Simulation summary

Q: What does r²SCAN give for L21 AlNi2Sc?
A: The calculated band gap is 0.00 eV.

Q: What does HSE06 give for HgTl2GeSe4 in I-42m?
A: The calculated smallest valence-to-conduction band separation at the same k-point is 1.17 eV.

Q: What does r²SCAN give for Au2HfAl in Fm-3m?
A: The calculated density is 14.02 g/cm3, the energy relative to competing phases is 49 meV per atom, the crystal binding energy relative to isolated atoms is 4.72 eV atom⁻¹ and the DOS at EF is 0.26 per eV per atom.

Q: What does r2SCAN+rVV10, averaged at 300 K give for NaSbSe2 in R-3m?
A: The average hole effective mass is 0.83 m_e.

Task: estimate the linear response in LDA result for gamma-AlTi.
Answer: maximum Stoner factor 0.65

Task: estimate the PBEsol, harmonic result for ZrRhSb in F-43m (element: Sb).
Answer: one-dimensional root mean square displacement of antimony atoms at 298 K (PBEsol) 0.065 Å

Task: estimate the r2SCAN+D4 result for ScOI in P4/nmm.
Answer: average volume per atom 21.1 Å^3/atom

Task: estimate the r2SCAN+rVV10, harmonic result for ThRhSb in F-43m.
Answer: RMS displacement of Sb along one axis at 298 K (r2SCAN+rVV10) 0.0744 Å